Simulation summary

Within LDA, a sheet of VS2 (P-3m1) (1 layer) is found to have a work function of 5.71 eV.
In₃W (#225) was studied in PET-MAD-S 1.6 (machine-learned potential) (remark: doubtful: the cell and its end members may not have kept one structure), where its energy of mixing from W and In in the Im-3m structure equals 848.5 meV/atom.
Cd₂Al₃GaS₈ (#5) was studied in HSE06@PBE, where its theoretical band gap equals 3.64 eV.
Measurements on bulk As2Te3 (C2/m) find a band gap of 1.0 eV (298 K). Within HSE06@PBE, the (100) surface of alpha-As2Te3 (C2/m) (7.0 Å film) is found to have a theoretical band gap of 0.95 eV.